Calculated properties

formula & space group & functional & absorption cross section per unit volume of a small sphere in water from 400 to 700 nm [μm²/μm³] & absorption cross section per unit volume of a small sphere in water from 700 to 1350 nm [μm²/μm³] \\
\hline
La-Pt-Ga compound La2Pt9Ga & Cmmm, orthorhombic & r2SCAN meta-GGA & 14 & 3.8 \\
barium zinc tin germanide (Ba2Zn3Sn4Ge) & P-4m2, tetragonal & r2SCAN meta-GGA & 13 & 4.3 \\
LaMg2P2 & P-3m1 & r2SCAN meta-GGA & 7.0 & 16 \\
La-Rh-Au compound LaRhAu & Pmma, orthorhombic & r2SCAN meta-GGA & 14 & 5.1 \\
ScHfB4 & Immm & r2SCAN meta-GGA & 11 & 12 \\
Nd-Ni-Cd compound NdNi4Cd & F-43m, cubic & r2SCAN meta-GGA & 20 & 4.0 \\
La-Ag-Au compound La4Ag3Au2 & P-3m1, trigonal & r2SCAN meta-GGA & 27 & 5.7 \\
lanthanum indium antimonide (La2InSb4) & P-4m2, tetragonal & r2SCAN+rVV10 & 11 & 7.5 \\
calcium copper germanide (CaCu2Ge2) & P4/nmm, tetragonal & r2SCAN meta-GGA & 28 & 4.4 \\
strontium tin ruthenium oxide (Sr4SnRuO8) & P4/mmm, tetragonal & r2SCAN meta-GGA & 4.8 & 0.91 \\
Ca-Ni-Ga compound CaNiGa & P4/nmm, tetragonal & r2SCAN meta-GGA & 26 & 7.2 \\
Zr-Ir-Pt-Zn compound ZrIrPtZn & I-4m2, tetragonal & r2SCAN meta-GGA & 12 & 3.6 \\
Zr3Ru2Rh & P4/mmm & r2SCAN meta-GGA & 12 & 5.6 \\
vanadium cobalt platinum hydride (V2CoPtH) & P4/mmm, tetragonal & r2SCAN meta-GGA & 9.6 & 3.6 \\
CaZr2Pt2 & I4/mmm & r2SCAN meta-GGA & 20 & 7.4 \\
scandium zirconium phosphide (ScZr5P6) & C2/m, monoclinic & r2SCAN meta-GGA & 18 & 11 \\
Zr-Ru-Rh compound Zr5RuRh2 & Pbam, orthorhombic & r2SCAN meta-GGA & 13 & 3.7 \\
iron silicide (FeSi2) & C2/m, monoclinic & r2SCAN meta-GGA & 4.6 & 0.92 \\
Rh-Zn-Ga-Sn compound Rh4Zn2GaSn & P4/mmm, tetragonal & r2SCAN meta-GGA & 16 & 6.1 \\
scandium ruthenium telluride (Sc6RuTe2) & P-62m, hexagonal & r2SCAN meta-GGA & 17 & 6.2 \\
magnesium zirconium niobium nitride (Mg4ZrNb3N8) & R-3m, rhombohedral & r2SCAN meta-GGA & 5.7 & 21 \\
Ca-Pt-Zn compound Ca2Pt2Zn & C2/c, monoclinic & r2SCAN meta-GGA & 20 & 7.9 \\
NiPSe & P213, cubic & r2SCAN meta-GGA & 9.6 & 7.3 \\
Ti3NiGa2 & P4/mmm & r2SCAN meta-GGA & 13 & 5.7 \\
calcium zinc aluminum silicide (CaZn2AlSi) & I-4m2, tetragonal & r2SCAN meta-GGA & 9.7 & 6.0 \\
Sr2Pd4InBi3 & P-4m2 & r2SCAN+rVV10 & 30 & 5.9 \\
Mn-Fe compound MnFe2 & Cmcm, orthorhombic & r2SCAN meta-GGA & 17 & 6.9 \\
chromium manganese iron antimonide (CrMnFeSb) & F-43m, cubic & r2SCAN meta-GGA & 9.3 & 3.0 \\
GeNi7P2Sb2 & I4/mmm, tetragonal & r2SCAN meta-GGA & 17 & 3.2 \\
Y-Co-Au compound Y4CoAu3 & P4/mmm, tetragonal & r2SCAN meta-GGA & 24 & 8.4 \\
scandium telluride (ScTe5) & Cmcm, orthorhombic & r2SCAN+rVV10 & 23 & 3.6 \\
Y2Pd3CuSi4 & P-4m2 & r2SCAN meta-GGA & 23 & 7.0 \\